r2SCAN+rVV10 with HSE06 band edges predicts that orthorhombic InVO4(010) on a cubic BP(111)B substrate has a valence band offset Ev(film) − Ev(substrate) of -2.83 eV and a conduction band offset Ec(film) − Ec(substrate) of -0.14 eV. r2SCAN+rVV10 with HSE06 band edges gives trigonal Si3N4(10-10) on a hexagonal MoS2(0001) substrate a valence band offset Ev(film) − Ev(substrate) of 0.07 eV and a conduction band offset Ec(film) − Ec(substrate) of 4.77 eV. r2SCAN+rVV10 with HSE06 band edges predicts that P-3m1 SnSe2(0001) on P42/mnm CoF2(100) has a valence band offset Ev(film) − Ev(substrate) of 1.58 eV and a conduction band offset Ec(film) − Ec(substrate) of -2.12 eV. r2SCAN+rVV10 with HSE06 band edges predicts that rhombohedral InSe(0001) on a tetragonal AgGaSe2(110) substrate has a valence band offset Ev(film) − Ev(substrate) of 0.33 eV and a conduction band offset Ec(film) − Ec(substrate) of 0.07 eV.